Simulation summary

formula & space group & case & functional & remark & activation energy for diffusion with a frozen-in vacancy concentration [eV] \\
\hline
RuSi & Pm-3m & Re migration by the vacancy mechanism, on Ru's site, paired with a vacancy of Ru & PBEsol on r²SCAN geometries & the same calculation in r2SCAN missed its lab check & 4.47 \\
Ti2N & P4_2/mnm, #136 & vacancy-assisted Sb migration, Ti-site substitutional–vacancy pair, vacancy also on the Ti site & r2SCAN meta-GGA & this method missed its lab check; may not be converged with the cell's size & 0.34 \\